DFT results

[rev-vdW-DF2//r2SCAN+rVV10] α-cristobalite SiO2(101) with 4.9 single Si-OH groups per nm², reaction O-H* + ZrCl4 → O-ZrCl3* + HCl (first ligand exchange), 1.63 nm² slab cell (remark: r2SCAN+rVV10 missed its lab check on barriers; a lower path may exist; the saddle may be that of another motion): activation barrier (from the adsorbed state) = 0.58 eV, transition-state energy (relative to the separated reactants) = -0.36 eV, reverse barrier (from an intermediate) = 0.29 eV, overall barrier (largest rise from any state to a later one, desorption included) = 0.65 eV
[rev-vdW-DF2//r2SCAN+rVV10] Si(100) (2×1) reconstructed surface with every dimer atom capped by one H, reaction Ru(dmbd)(CO)3 → Ru(dmbd)(CO)2* + CO (Ru(dmbd)(CO)3 = tricarbonyl(2,3-dimethylbutadiene)ruthenium), lateral cell area: 1.18 nm² (remark: r2SCAN+rVV10 missed its lab check on barriers): activation barrier (from the adsorbed state) = 1.64 eV, transition-state energy (relative to the separated reactants) = 1.13 eV